We ran SevenNet-l3i5 (machine-learned potential) on Cs2AuF4 (space group I4/mmm) and found that its single-crystal elastic constant C44 is 6.14 GPa, its ν (Hill average) is 0.361, its longitudinal sound velocity v_l (polycrystalline) is 2.587 km/s, its transverse acoustic velocity v_T in polycrystalline form is 1.207 km/s and its θ_D from the mean sound velocity is 143.7 K.
When Ti2CaSr2O7 (space group #107) (+2.25% shear, axes [001] and [110]) is calculated with vdW-DF-C09 (remark: doubtful: the cells may differ in a second way, such as a distortion that only some of them made, so their differences needn't come from the stated change), the calculated bandgap energy is 1.85 eV.
We ran DFT-r2SCAN on Mo2SSe3 (space group P3m1) and found that its calculated bandgap energy is 0.77 eV.
When TiSi3O8 (space group P3m1) is calculated with r2SCAN+rVV10, the enthalpy of formation is -3.02 eV/atom.
When TaZr (space group #164) is calculated with PET-OMAD-S (machine-learned potential), the volume per atom is 19.9 Å³ per atom.
We ran SevenNet-l3i5 (machine-learned potential) on LiLaTa2O6 (space group P4/mmm) and found that its volume per atom is 13.1 Å³ per atom.
We ran DFT-PBE on NbGe2 (space group Fddd) and found that its total DOS at the Fermi energy is 0.434 states/eV per atom.
We ran DFT-r2SCAN on TiHfSr2O6 (space group #25) (remark: doubtful: it includes the strain energy of another functional's geometry) and found that its enthalpy of formation is -3.58 eV/atom.
When Fe2Co3Pt3 (space group P4mm) is calculated with DFT-PBE (remark: doubtful: it includes the strain energy of another functional's geometry), the enthalpy of formation is -0.10 eV/atom.
We ran revTPSS on Al10CuW (space group #148) and found that its calculated bandgap energy is 0.00 eV.
When LuGaO3 (space group P63cm) is calculated with SevenNet-l3i5 (machine-learned potential), the volume per atom is 12.0 Å³ per atom.
We ran DFT-r2SCAN on IrTiW2O8 (space group #35) and found that its enthalpy of formation is -2.09 eV/atom.